Computed values

ZrTaMnRu in P4mm was studied in r²SCAN, where its V/N equals 15.8 Å^3/atom.
Within r²SCAN, LaCu₇Zn₅ in Imm2 is found to have a V/N of 14.3 Å^3/atom.
Within r²SCAN, Y6Al2Sb in Immm is found to have a V/N of 28.2 Å^3/atom.
MgGa₅ in Cm was studied in r²SCAN, where its V/N equals 18.1 Å^3/atom.
RbLaCo₂Cl₈ in R3̄ was studied in r2SCAN+U+rVV10, where its V/N equals 27.5 Å^3/atom.
BaYAuTe₃ in P2₁/m was studied in r2SCAN+rVV10, where its V/N equals 32.7 Å^3/atom.
Within r2SCAN+rVV10, Sr₃Pd₂Bi₃ in Cmcm is found to have a V/N of 28.5 Å^3/atom.
ZrTi₄Pd₅ in P4/mmm was studied in r²SCAN, where its V/N equals 16.0 Å^3/atom.
CaCu in P6₃/mmc was studied in r2SCAN+rVV10, where its V/N equals 26.2 Å^3/atom.
Within r²SCAN, YCoSi₂ in P2₁/m is found to have a V/N of 16.1 Å^3/atom.
TlAgMnCl₅ in P1̄ was studied in r2SCAN+U+rVV10, where its V/N equals 24.5 Å^3/atom.
Within r2SCAN+U, CuMgRhO₄ in Imma is found to have a V/N of 11.0 Å^3/atom.